Calculated properties

Within transition-state theory on rev-vdW-DF2//r²SCAN+rVV10, tricarbonyl(cycloheptatriene)molybdenum adsorbed on a full inhibitor layer of (dimethylamino)trimethylsilane (bound by SiMe3(NMe2) → SiC5H14N* + ½ H2; 2.0 per nm²) on W (110), bare (1.48 nm² cell) (remark: not checked against measurements; with estimated vibrations) is found to have a decadic logarithm of the molecular desorption rate constant in s⁻¹ at 150 °C of 12.9.
Tricarbonyl(1,3-cyclohexadiene)ruthenium adsorbed on a full inhibitor layer of butylphosphonic acid (bound by BuPO3H2 → PC4H10O3* + ½ H2; 5.6 per nm²), less one molecule per cell, on clean TiN(100) (1.78 nm² cell) was studied in transition-state theory on r²SCAN+rVV10 (remark: not checked against measurements; with estimated vibrations), where its decadic logarithm of the molecular desorption rate constant in s⁻¹ at 150 °C equals 12.4.
Tetrakis(tert-butoxo)hafnium adsorbed on a full inhibitor layer of butylphosphonic acid (bound by BuPO3H2 + OH* → PC4H10O3* + H2O; 3.4 per nm²), less one molecule per cell, on amorphous SiO2 with 4.1 OH per nm² (1.45 nm² cell) was studied in transition-state theory on optB88-vdW//r²SCAN+rVV10 (remark: not checked against measurements; one patch of a glass that a learned potential made; the slab has a lower form; with estimated vibrations), where its decadic logarithm of the molecular desorption rate constant in s⁻¹ at 150 °C equals 5.9, its decadic logarithm of the molecular desorption rate constant in s⁻¹ at 250 °C equals 9.6 and its decadic logarithm of the molecular desorption rate constant in s⁻¹ at 350 °C equals 12.1.
Tetraisopropoxohafnium adsorbed on a full inhibitor layer of butanethiol (bound by BuSH → C4H9S* + ½ H2; 6.1 per nm²) on Cu (111), bare (1.48 nm² cell) was studied in transition-state theory on optB88-vdW//r²SCAN+rVV10 (remark: not checked against measurements; with estimated vibrations), where its decadic logarithm of the molecular desorption rate constant in s⁻¹ at 150 °C equals 9.0, its decadic logarithm of the molecular desorption rate constant in s⁻¹ at 250 °C equals 11.1 and its decadic logarithm of the molecular desorption rate constant in s⁻¹ at 350 °C equals 12.5.
Within transition-state theory on rev-vdW-DF2//r²SCAN+rVV10, tetrakis(dimethylamido)hafnium adsorbed on a full inhibitor layer of butylphosphonic acid (bound by BuPO3H2 → PC4H10O3* + ½ H2; 5.7 per nm²) on Ru (0001), bare (1.57 nm² cell) (remark: not checked against measurements; the reference layer relaxed to a lower form; with estimated vibrations) is found to have a decadic logarithm of the molecular desorption rate constant in s⁻¹ at 150 °C of 12.5.
Tetrakis(dimethylamido)molybdenum adsorbed on amorphous Ta2O5 with 4.7 OH/nm² (1.27 nm² cell) was studied in transition-state theory on rev-vdW-DF2//r²SCAN+rVV10 (remark: not checked against measurements; one patch of a glass that a learned potential made; the slab has a lower form), where its decadic logarithm of the molecular desorption rate constant in s⁻¹ at 150 °C equals 10.8.
Bis(ethylcyclopentadienyl)ruthenium adsorbed on a full inhibitor layer of acetic acid (bound by AcOH + OH* → C2H3O2* + H2O; 6.7 per nm²), less one molecule per cell, on amorphous HfO2 with 6.7 OH/nm² (1.19 nm² cell) was studied in transition-state theory on rev-vdW-DF2//r²SCAN+rVV10 (remark: not checked against measurements; one patch of a glass that a learned potential made; with estimated vibrations), where its decadic logarithm of the molecular desorption rate constant in s⁻¹ at 150 °C equals 12.4.
Within transition-state theory on optB88-vdW//r²SCAN+rVV10, bis(tert-butylimido)bis(dimethylamido)molybdenum adsorbed on a full inhibitor layer of butanethiol (bound by BuSH → C4H9S* + ½ H2; 5.9 per nm²), less one molecule per cell, on Mo (110), bare (1.54 nm² cell) (remark: not checked against measurements; its electronic state is in doubt; with estimated vibrations) is found to have a decadic logarithm of the molecular desorption rate constant in s⁻¹ at 150 °C of 8.7, a decadic logarithm of the molecular desorption rate constant in s⁻¹ at 250 °C of 10.9 and a decadic logarithm of the molecular desorption rate constant in s⁻¹ at 350 °C of 12.3.
SiHCl3 adsorbed on Si(100)-(2×1), with one Cl on each dimer atom (1.18 nm² cell) was studied in transition-state theory on optB88-vdW//r²SCAN+rVV10 (remark: not checked against measurements), where its decadic logarithm of the molecular desorption rate constant in s⁻¹ at 150 °C equals 12.6.
Within transition-state theory on optB88-vdW//r²SCAN+rVV10, (cyclopentadienyl)tris(dimethylamido)hafnium adsorbed on a full inhibitor layer of benzenethiol (bound by PhSH + NH2* → C6H5S* + NH3; 3.4 per nm²) on a-Si3N4 surface bearing 4.3 NH2 groups and 4.3 NH groups per nm² (1.16 nm² cell) (remark: not checked against measurements; one patch of a glass that a learned potential made; the slab has a lower form; with estimated vibrations) is found to have a decadic logarithm of the molecular desorption rate constant in s⁻¹ at 150 °C of 8.6, a decadic logarithm of the molecular desorption rate constant in s⁻¹ at 250 °C of 10.6 and a decadic logarithm of the molecular desorption rate constant in s⁻¹ at 350 °C of 12.0.
Within transition-state theory on rev-vdW-DF2//r²SCAN+rVV10, tetrakis(dimethylamido)molybdenum adsorbed on a full inhibitor layer of acetylacetone (enol) (bound by Hacac + OH* → C5H7O2* + H2O; 3.6 per nm²), less one molecule per cell, on amorphous Al2O3 with 7.2 OH/nm² (1.11 nm² cell) (remark: not checked against measurements; one patch of a glass that a learned potential made; the slab has a lower form; with estimated vibrations) is found to have a decadic logarithm of the molecular desorption rate constant in s⁻¹ at 150 °C of 12.5.